Calculated properties

AM05 run on Pd3AuBi6Sb2 [R-3, #148], Ag_Au, site fraction 1/4 finished: density of states within about 0.4 eV of the Fermi level = 0.461 states/eV per atom